[r2SCAN+SOC] Ca2MgHg4Ga3 (P-4m2): DOS within ~0.2 eV of EF = 0.365 states/eV per atom
[r2SCAN+rVV10] Sc2InTe (No. 194): DOS within ~0.2 eV of EF = 0.597 states/eV per atom
[r2SCAN] Nb7Si (No. 139): DOS within ~0.2 eV of EF = 1.060 states/eV per atom
[r2SCAN+D3(BJ)] As (arsenic) (No. 166): DOS within ~0.2 eV of EF = 0.124 states/eV per atom
[PBEsol+SOC] LaCo (No. 194), +1% biaxial strain parallel to (0001): DOS within ~0.2 eV of EF = 0.690 states/eV per atom, largest on-site spin moment = 0.712 μB, largest orbital moment magnitude on any atom = 0.027 μB
[r2SCAN] NpOSe (No. 129), +2.4% uniaxial deformation along [100], cell otherwise fixed (remark: doubtful: the cells may be in different spin or electronic states, so their differences needn't come from the stated change): DOS within ~0.2 eV of EF = 0.079 states/eV per atom, spin polarization P close to the Fermi level = 83.08 %, largest on-site spin moment = 3.136 μB
[SCAN+rVV10] Ni2CuAl (No. 123): DOS within ~0.2 eV of EF = 0.246 states/eV per atom, average vF = 4.668 10⁵ m/s
[PBEsol] CdRuGa (Cmcm): DOS within ~0.2 eV of EF = 0.394 states/eV per atom
[r2SCAN+rVV10] SnSe2 (P63/mmc): DOS within ~0.2 eV of EF = 0.370 states/eV per atom
[PBEsol] BaCu2O3 (No. 65): DOS within ~0.2 eV of EF = 0.300 states/eV per atom
[N12] TaWZr2C4 (No. 166): DOS within ~0.2 eV of EF = 0.294 states/eV per atom
[LDA] LiB (lithium monoboride) (No. 194): DOS within ~0.2 eV of EF = 0.158 states/eV per atom